Simulation summary

Formula & Space group & Case & measured & Method & Remark & Electron effective mass [electron masses] \\
\hline
CoTeI & P2$_1$/m, monoclinic & - & - & r2SCAN+rVV10 & doubtful & 0.48 \\
K$_2$Ge$_2$Se$_5$ & P2$_1$/c, monoclinic & - & - & HISS & - & 0.40 \\
ordered ZnS$_{0.25}$Te$_{0.75}$ & P3m1, trigonal & - & - & GAM & - & 0.11 \\
calcite-type aluminium orthoborate & - & - & - & DFT (PBEsol) & - & 0.93 \\
Ga7AlN8 & Cm & at 8 GPa & - & DFT (PBEsol) & - & 0.21 \\
pentaerythritol (C$_5$H$_{12}$O$_4$) & - & pressurized to 8 GPa & - & rVV10 & - & 0.83 \\
CaBi$_2$O$_6$ & P$\bar{3}$1m, trigonal & -0.5% isotropic strain within the (10$\bar{1}$0) plane & - & r2SCAN meta-GGA & - & 0.37 \\
Li$_2$MnSnS$_4$ & Pc, monoclinic & - & - & r2SCAN meta-GGA & - & 0.88 \\
SbPbF$_7$ & P$\bar{1}$, triclinic & - & - & r2SCAN+rVV10 & - & 1.07 \\
C$_{22}$H$_8$NiO$_6$S$_{12}$ & P2$_1$/c, monoclinic & pressurized to 3 GPa & - & DFT-LDA & doubtful & 2.06 \\
Ne (neon) & Fm$\bar{3}$m, cubic & pressurized to 4 GPa & Ne (solid, Fm-3m) at ambient pressure: electron mass = 0.5 m_e (from Wannier series of Xe impurity, impurity exciton spectra) & r2SCAN+rVV10 & - & 0.70 \\
NaCaP & F$\bar{4}$3m, cubic & - & - & MS2 & - & 0.63 \\
brownmillerite barium indium oxide & - & -0.5% isotropic strain within the (001) plane & - & r2SCAN meta-GGA & - & 0.28 \\
MgZnMo$_2$O$_8$ & P2, monoclinic & - & - & DFT-LDA & - & 1.38 \\
C2HgN2Se2 & P21/c & -3% uniaxial strain along [010] & - & r2SCAN+D3(BJ) & - & 1.02 \\
C10H12N2O8Te2 & P-1 & - & - & rVV10 & doubtful & 3.08 \\